| crystal | symmetry | case | theory | remark | result | observed |
|---|---|---|---|---|---|---|
| AlV | P-6m2 | - | r²SCAN | - | D(E) averaged from about 0.2 eV below to about 0.2 eV above EF 0.593 states/eV per atom; mean Fermi velocity ⟨vF⟩ 3.929 10⁵ m/s | - |
| Co2PtNi | Cmmm, No. 65 | -2.25% uniaxial deformation along [001] | vdW-DF-C09 | - | D(E) averaged from about 0.2 eV below to about 0.2 eV above EF 1.080 states/eV per atom; mean Fermi velocity ⟨vF⟩ 3.299 10⁵ m/s; spin polarization ratio near the Fermi energy -64.28 %; maximum site-projected spin moment 1.620 Bohr magnetons | - |
| Mg2SnPBr3 | P4/mmm, No. 123 | - | LAK | - | D(E) averaged from about 0.2 eV below to about 0.2 eV above EF 0.111 states/eV per atom | - |
| half-Heusler NbCoSb | F-43m | - | vdW-DF2 | doubtful: the average over energy may be far from the value at the Fermi level itself, and can even change the other way | D(E) averaged from about 0.2 eV below to about 0.2 eV above EF 1.877 states/eV per atom | - |
| Ag3Sb | P-6m2, No. 187 | +2% isotropic strain within the (0001) plane | LAK | doubtful | D(E) averaged from about 0.2 eV below to about 0.2 eV above EF 0.331 states/eV per atom; mean Fermi velocity ⟨vF⟩ 10.14 10⁵ m/s | - |
| CoNi2Si6 | I4/mmm | - | revPBE | - | D(E) averaged from about 0.2 eV below to about 0.2 eV above EF 0.171 states/eV per atom | - |
| A15 tantalum metal | - | - | optB88-vdW | - | D(E) averaged from about 0.2 eV below to about 0.2 eV above EF 1.072 states/eV per atom; structural energy difference ΔE relative to the bcc phase 51.45 meV atom⁻¹ | - |
| Au3Sn | P-6m2, No. 187 | P = 2.5 GPa | DFT-LDA | - | D(E) averaged from about 0.2 eV below to about 0.2 eV above EF 0.312 states/eV per atom; mean Fermi velocity ⟨vF⟩ 11.43 10⁵ m/s | - |
| ordered Ti0.75Hf0.25 | P6_3/mmc, No. 194 | fixed Ti3Al cell | revPBE | - | D(E) averaged from about 0.2 eV below to about 0.2 eV above EF 0.973 states/eV per atom | - |
| Co (cobalt) | Fd-3m, No. 227 | - | GGA-PBE | - | D(E) averaged from about 0.2 eV below to about 0.2 eV above EF 1.157 states/eV per atom; spin polarization ratio near the Fermi energy -74.82 %; maximum site-projected spin moment 1.811 Bohr magnetons; energy with respect to the hexagonal close-packed structure 194.9 meV atom⁻¹ | Co (phase not stated): ordered moment 1.71 μB (for Co, spin moment, 3d plus 4s, neutron diffraction) |
| ZrAu2 | I4/mmm, No. 139 | - | GGA-PBEsol | - | D(E) averaged from about 0.2 eV below to about 0.2 eV above EF 0.540 states/eV per atom; mean Fermi velocity ⟨vF⟩ 2.483 10⁵ m/s | - |
| PtNi3In4 | R3, No. 146 | - | GGA-PBE | - | D(E) averaged from about 0.2 eV below to about 0.2 eV above EF 0.418 states/eV per atom | - |
| Ag3In4 | I4/mmm, No. 139 | - | r²SCAN | - | D(E) averaged from about 0.2 eV below to about 0.2 eV above EF 0.334 states/eV per atom | - |
| NbAs (niobium arsenide) | P-6m2, No. 187 | - | PBE+D3(BJ)-ATM | - | D(E) averaged from about 0.2 eV below to about 0.2 eV above EF 0.193 states/eV per atom; GH 105.4 GPa; aggregate Young's modulus Y (VRH) 262.8 GPa; elastic stiffness c11 239.1 GPa; elastic stiffness c12 101.7 GPa; elastic stiffness c13 141.8 GPa | - |
| WZr2TiSi4 | Pm, No. 6 | fixed HfZr2TiSi4 cell | rVV10 | - | D(E) averaged from about 0.2 eV below to about 0.2 eV above EF 0.579 states/eV per atom | - |
| TiNbO4 | I-4m2, No. 119 | -1.2% isotropic strain within the (001) plane | GGA-PBEsol | - | D(E) averaged from about 0.2 eV below to about 0.2 eV above EF 0.599 states/eV per atom; spin polarization ratio near the Fermi energy 64.25 %; maximum site-projected spin moment 0.419 Bohr magnetons; E(ε) − E(0) 2.915 meV atom⁻¹; average in-plane stress (tensile positive) -2.992 GPa | - |
| V2S5 (divanadium pentasulfide) | Cmmm, No. 65 | - | GGA-PBE | - | D(E) averaged from about 0.2 eV below to about 0.2 eV above EF 0.515 states/eV per atom; spin polarization ratio near the Fermi energy 15.08 %; maximum site-projected spin moment 0.634 Bohr magnetons | - |
| NbSSe | - | two-dimensional (2D) nanosheet, strained -0.5% along both in-plane axes | r²SCAN | - | D(E) averaged from about 0.2 eV below to about 0.2 eV above EF 0.905 states/eV per atom | - |
| MgSnP2C2 | Pmm2, No. 25 | - | r²SCAN | - | D(E) averaged from about 0.2 eV below to about 0.2 eV above EF 0.272 states/eV per atom | - |
| cubic triniobium tin | - | - | GGA-PBEsol | - | D(E) averaged from about 0.2 eV below to about 0.2 eV above EF 1.490 states/eV per atom | - |
| SbAlNP | R3m, No. 160 | fixed GaAlNP cell | GGA-PBE | - | D(E) averaged from about 0.2 eV below to about 0.2 eV above EF 0.293 states/eV per atom; mean Fermi velocity ⟨vF⟩ 6.016 10⁵ m/s | - |
| CsCl-type AgZn | - | +2.25% axial strain along [110] at fixed cross-section | GGA-PBE | - | D(E) averaged from about 0.2 eV below to about 0.2 eV above EF 0.258 states/eV per atom; mean Fermi velocity ⟨vF⟩ 13.91 10⁵ m/s | - |
| CuInO3 | R3m, No. 160 | -2.4% axial strain along [0001] at fixed cross-section | GGA-PBEsol | - | D(E) averaged from about 0.2 eV below to about 0.2 eV above EF 0.341 states/eV per atom; E(ε) − E(0) 6.164 meV atom⁻¹; uniaxial stress σ (positive in tension) -6.969 GPa | - |
| GeTeSe4 | Cmmm | - | DFT-LDA | - | D(E) averaged from about 0.2 eV below to about 0.2 eV above EF 0.693 states/eV per atom | - |
| SnTiN2 | R-3m, No. 166 | - | DFT-LDA | - | D(E) averaged from about 0.2 eV below to about 0.2 eV above EF 0.176 states/eV per atom; mean Fermi velocity ⟨vF⟩ 2.732 10⁵ m/s | - |
| Co2NiSn2S2 | C2/m, No. 12 | +2% axial strain along [001] at fixed cross-section | GGA-PBEsol | - | D(E) averaged from about 0.2 eV below to about 0.2 eV above EF 0.781 states/eV per atom; E(ε) − E(0) 3.315 meV atom⁻¹; uniaxial stress σ (positive in tension) 3.461 GPa | - |
| PdNiGe | P4/nmm, No. 129 | - | GGA-PBEsol | - | D(E) averaged from about 0.2 eV below to about 0.2 eV above EF 0.178 states/eV per atom | - |
| VSnSe4 | - | two-dimensional (2D) nanosheet, in-plane uniaxial ε = -1%, ⊥ shortest lattice translation | GGA-PBEsol | - | D(E) averaged from about 0.2 eV below to about 0.2 eV above EF 0.483 states/eV per atom; E(ε) − E(0) 0.921 meV atom⁻¹; σ2D (uniaxial, tensile positive) -0.671 N/m | - |
| SnSi2CGe2 | P3m1, No. 156 | - | r²SCAN | - | D(E) averaged from about 0.2 eV below to about 0.2 eV above EF 0.243 states/eV per atom | - |
| Pb3C2Ge | Imm2, No. 44 | - | GGA-PBEsol | - | D(E) averaged from about 0.2 eV below to about 0.2 eV above EF 0.164 states/eV per atom | - |
| TaW3 | Ama2, No. 40 | - | optB88-vdW | - | D(E) averaged from about 0.2 eV below to about 0.2 eV above EF 0.652 states/eV per atom | - |
| Li2PbTiSe4 | Pmm2, No. 25 | - | revPBE | - | D(E) averaged from about 0.2 eV below to about 0.2 eV above EF 0.218 states/eV per atom | - |